Computed values

According to HSE, Cl on C's site next to a vacancy of Si in 4H-SiC in P63mc (4H polytype, charge 0, spin 1/2, on the hexagonal site of C and the quasi-cubic site of Si, about C1 symmetry) has a total net spin on carbon atoms of 0.95 electrons, a total net spin on chlorine atoms of 0.01 electrons and a total net spin on silicon atoms of 0.04 electrons.